Calculated properties

With r2SCAN+rVV10//rev-vdW-DF2, we obtain for the reaction ZrCpCl3* → Zr(cyclo[CCHCHCHCH])Cl3* + H* on Al-terminated D023-ZrAl3(110) (remark: the same calculation in rev-vdW-DF2 missed its lab check; further bonds break past the saddle) an energy barrier for the surface reaction from the adsorbed initial state of 0.90 eV and an energy of the activated complex relative to the reactant in the gas phase of -0.82 eV.

Calculations on the reaction Rh(CH2CHCHCH2)(Cp)* → Rh(Cp)* + CH2CHCHCH2* on Rh(111) with rev-vdW-DF2 (remark: this method missed its lab check; an adsorbate's ring lies on the surface, and has nearly left its metal; DFT didn't follow the whole path) yield an energy barrier for the surface reaction from the adsorbed initial state of 0.64 eV.